compound, space group, system, method, lowest optical phonon at the zone centre (negative if imaginary) [cm⁻¹]
CuSnBi, P63mc, at 1 GPa, DFT (PBEsol), 38.21
Pd2YGe2, I4/mmm, -, vdW-DF-C09, 61.90